Simulation summary

According to HSE06 on r²SCAN+rVV10 geometries, tetragonal (P42/nmc) Hf0.5Zr0.5O2 with Al on 6.25% of the cation sites and compensating vacancies on 1.56% of the O sites (clamped to the polar phase's (111) plane at -1% biaxial strain, in its own lowest orientation, one quasi-random Hf15Zr15Al2O63 cell) (remark: not checked against measurements; the tetragonal cell is distorted, and is tetragonal only on average) has a computed bandgap (counting any defect levels) of 5.7 eV.
According to harmonic transition-state theory on rev-vdW-DF2, the reaction MoO2(NH)Cl* → MoO2Cl* + NH* on Mo/N-terminated β-Mo2N(001) (remark: this method missed its lab check on barriers; the program warned about an electronic state) has a log10 k_fwd (s⁻¹) at 200 °C of 2.0, a log10 k_fwd (s⁻¹) at 300 °C of 4.0 and a log10 k_fwd (s⁻¹) at 400 °C of 5.4.
At the HSE06 on r²SCAN geometries level, an O atom (bonded to 1 In, 1 Ga and 1 Zn; 2.62 Å from the defect) at an O vacancy holding one H (charge +1; as H on metal; the missing O was bonded to 1 Ga and 2 Zn; nearest metals Zn at 1.9 Å, Zn at 2.1 Å, Ga at 2.1 Å, Zn at 2.8 Å and In at 3.3 Å) in InGaZnO4 in the amorphous state (remark: such values missed their lab check; a learned potential made the glass; includes a lasting rearrangement of the glass) shows a ¹⁷O QCC (C_Q) of 5.12 MHz.
At the transition-state theory on rev-vdW-DF2//r²SCAN+rVV10 level, MoO2Cl2 adsorbed on a full inhibitor layer of butanal (bound by butanal → C4H7O* + H*; 3.8 per nm²), less one molecule per cell, on bare C54-TiSi2(001) (1.57 nm² cell, gas at 10 Pa) (remark: not checked against measurements; the slab has a lower form; with estimated vibrations) shows a log₁₀ of the equilibrium fractional surface coverage of the undissociated molecule at 400 °C, reactions excluded of 0.0.